Computed values

zinc blende AsIn, applied [001]–[110] shear of +6.75% by PBE+D3(BJ) => lowest optical phonon at the zone centre (negative if imaginary) 205.5 cm⁻¹
C4CrSiTi6 (space group P-6m2) by PET-OMat-S (machine-learned potential) => lowest optical phonon at the zone centre (negative if imaginary) 71.26 cm⁻¹
GeO6RuSr2 (space group I4/m) by MACE-MPA-0 (machine-learned potential) => lowest optical phonon at the zone centre (negative if imaginary) 27.56 cm⁻¹
L10 FeNi (space group P4/mmm), +2% biaxial strain in the (001) plane by DFT (PBEsol) => lowest optical phonon at the zone centre (negative if imaginary) 213.4 cm⁻¹
O3Ti2 (space group R-3m) by DFT (PBE) => lowest optical phonon at the zone centre (negative if imaginary) 50.85 cm⁻¹
BeSiZr (space group P63/mmc), (10-10) biaxial strain, ε = +0.75% by DFT (r2SCAN) => lowest optical phonon at the zone centre (negative if imaginary) 176.9 cm⁻¹
hcp Al (space group P63/mmc), -2.4% biaxial (0001) strain at constant perpendicular cell length by MEAM (force field) => lowest optical phonon at the zone centre (negative if imaginary) 123.3 cm⁻¹
MgNa2Sn (space group P63/mmc) by DFT (PBEsol) => lowest optical phonon at the zone centre (negative if imaginary) 47.84 cm⁻¹
As2CrRu (space group Pmc21) by MACE-MPA-0 (machine-learned potential) => lowest optical phonon at the zone centre (negative if imaginary) 82.72 cm⁻¹
antiperovskite InLa3N by MACE-MPA-0 (machine-learned potential) => lowest optical phonon at the zone centre (negative if imaginary) 43.39 cm⁻¹
CdSe3TeZn3 (space group Pmm2) by DFT (PBE) => lowest optical phonon at the zone centre (negative if imaginary) 42.32 cm⁻¹
HfNb2Si4Zr (space group Pmm2) by MACE-MPA-0 (machine-learned potential) => lowest optical phonon at the zone centre (negative if imaginary) -36.36 cm⁻¹
CdF3Li (space group Pm-3m) by BLYP => lowest optical phonon at the zone centre (negative if imaginary) -255.8 cm⁻¹
CoPdRuSi6 (space group I4mm) by PET-OMat-S (machine-learned potential) => lowest optical phonon at the zone centre (negative if imaginary) 94.02 cm⁻¹
BiLaOS2 (space group P4/nmm), uniaxial [110] strain of +1.5%, laterally clamped by PBE+D3(BJ) => lowest optical phonon at the zone centre (negative if imaginary) -76.49 cm⁻¹
GeRu4Si3 (space group R3), (0001) biaxial strain, ε = +2% by DFT (r2SCAN) => lowest optical phonon at the zone centre (negative if imaginary) 146.3 cm⁻¹